Task: estimate the r2SCAN meta-GGA result for Ba2Zn3In4Al in P-4m2, no. 115.
Answer: perceptual lightness L* 79, a* value 2, color parameter b* -3 and C*_ab 4